r2SCAN+rVV10 run on Al2 Ge1 Ni5 (C2/m), Cu at the Al position, substituted fraction x = 1/8 (remark: doubtful: it includes the strain energy of another functional's geometry) finished: ΔE_sub = 0.78 eV
MACE-MPA-0 (machine-learned potential) run on La1 N3 Zn3 (P63/mmc), Cu at the Zn position (4-fold site), substituted fraction x = 1/18 finished: ΔE_sub = 0.83 eV
TM run on FrRbCu2Te2 (Cm), Ag substituting for Cu (site 1 of 2), 1 in 12 (remark: doubtful: it includes the strain energy of another functional's geometry) finished: ΔE_sub = 0.06 eV
r2SCAN+rVV10 run on Ga2Al2BAs5 (R3m), Ge substituting for Al (site 2 of 2), 1 in 8 finished: ΔE_sub = 1.91 eV
PET-MAD-S 1.6 (machine-learned potential) run on Hf1 O3 Ra1 (Pm-3m), Sr at the Ra position, substituted fraction x = 1/8 finished: ΔE_sub = -0.39 eV
r2SCAN+SOC run on Ba1 Ca3 Sr2 (P4/mmm), Y at the Sr position, substituted fraction x = 1/8 (remark: doubtful: it includes the strain energy of another functional's geometry) finished: ΔE_sub = 0.52 eV
SevenNet-0 (machine-learned potential) run on hexagonal YGaO3 (P63cm), Ti at the Y position (site 1 of 2), substituted fraction x = 1/6 finished: ΔE_sub = 1.95 eV
r2SCAN+rVV10 run on Fe1 Hf1 Zn4 (F-43m), Ta at the Hf position, substituted fraction x = 1/4 (remark: doubtful: the cells may be in different spin or electronic states, so their differences needn't come from the stated change) finished: ΔE_sub = -0.21 eV